DFT results

At the DFT (r2SCAN) level, BaSrAu4 in Immm (remark: without LO-TO splitting) shows a top optical phonon of 122 cm-1.